Simulation summary

When Ca1 Cu3 O4 in Cmmm is calculated with PBEsol (remark: doubtful), the volume is 11.9 Å³ per atom.